{"formula": "Li3Tl", "sg": "Fm-3m", "case": "r2SCAN structure", "xc": "PBEsol", "v_F (Fermi-surface average) [×10⁵ m/s]": 8.93}
{"formula": "orthorhombic LiIr3", "sg": "Imm2, No. 44", "case": "r2SCAN structure, axes a < c < b", "xc": "HSE06", "v_F (Fermi-surface average) [×10⁵ m/s]": 7.61}